* orthorhombic Ti₃SeS₅ (No. 31): r2SCAN+rVV10 shear modulus of elasticity 38 GPa, elastic modulus 90 GPa
* Tb2InGe2 (P4/mbm): r²SCAN shear modulus of elasticity 37 GPa, elastic modulus 96 GPa
* LiInTe2 (Pna21): r2SCAN+rVV10 shear modulus of elasticity 11 GPa, elastic modulus 30 GPa
* orthorhombic Pd₇AuGe (No. 44): PBEsol shear modulus of elasticity 33 GPa, elastic modulus 92 GPa